hybrid DFT (HSE06) gives orthorhombic InGa2Sb3 in C222, No. 21 an electron effective mass of 0.02 mₑ.
hybrid DFT (HSE06) predicts that tetragonal SrMgHgN2 in I4mm, No. 107 has an electron effective mass of 0.57 mₑ.
DFT-LDA gives tetragonal Rb5NaO2Te in P4/mmm, No. 123 an average volume per atom of 33 Å³/atom.
DFT (r2SCAN) predicts that GaAlO2 in R-3m (-1.2% uniaxial strain along [1-100]) has an electronic density of states near the Fermi level (within about 0.2 eV) of 0.007 states/eV per atom, a strain energy of 1.587 meV per atom and a stress along the uniaxial loading direction (positive for tension) of -4.145 GPa.
DFT (r2SCAN) predicts that RuIrNiAl3 in P4mm has a lattice parameter a of 2.981 Å, a lattice constant c of 8.664 Å, a crystal density of 9.336 g cm⁻³ and a mean nearest-neighbour distance of 2.533 Å.
rev-vdW-DF2 predicts that rhombohedral Zn2SnGeO6 in R3, No. 146 (remark: doubtful: it includes the strain energy of another functional's geometry) has an E_f of -1.7 eV/atom.
PET-OMat-S+D3(BJ) (machine-learned potential) predicts that rhombohedral In2Al2P3As in R3m, No. 160 (+1% uniaxial strain along [0001]) has an average volume per atom of 24 Å³/atom.
hybrid DFT (HSE06) predicts that CsRbH2Cl4 in I422 has a calculated lowest direct bandgap of 6.604 eV.
PET-OMAD-S (machine-learned potential) gives Hf2V2C3N in Pmmm an average volume per atom of 11 Å³/atom.
BEEF-vdW predicts that monoclinic Al4Ga2N3P3 in Cm, No. 8 has an E_f of -0.5 eV/atom.
DFT (PBEsol) gives In4Co4BiSb3 in P-43m (+1% uniaxial strain along [110]) an electronic density of states near the Fermi level (within about 0.4 eV) of 0.751 states/eV per atom, a strain energy of 0.626 meV per atom and a stress along the uniaxial loading direction (positive for tension) of 1.040 GPa.
PET-OMat-S (machine-learned potential) gives GaAl5N6 in P3m1 (-2% uniaxial strain along [0001]) a strain energy of 5.444 meV per atom and a stress along the uniaxial loading direction (positive for tension) of -7.973 GPa.
hybrid DFT (HSE06) predicts that monoclinic TeS2 in C2, No. 5 (at 4 GPa) has a calculated bandgap of 1.3 eV.
hybrid DFT (HSE06) predicts that Al7P3Bi2Sb2 in R3m has a calculated lowest direct bandgap of 0.408 eV.
MVS predicts that tetragonal Cu2GaBS4 in I-42m, No. 121 has a calculated bandgap of 1.4 eV.
GW (G0W0@r2SCAN) gives monoclinic KAsF4 in C2, No. 5 (+0.75% biaxial strain in the (001) plane) a calculated lowest direct bandgap of 8.603 eV.